Simulation summary

With SevenNet-0 (machine-learned potential), we obtain for RhKF6 [R-3] a formation enthalpy of -1.82 eV atom⁻¹. With LDA, we obtain for In2Zn3Te2 [R-3m] (remark: doubtful: it includes the strain energy of another functional's geometry) a formation enthalpy of 0.10 eV atom⁻¹. With r²SCAN, we obtain for Rb4HClBr2 [P2/m] a formation enthalpy of -1.65 eV atom⁻¹. Calculations on Al2Pt3Mo [P4/mmm] with WC (remark: doubtful: it includes the strain energy of another functional's geometry) yield a formation enthalpy of -0.71 eV atom⁻¹.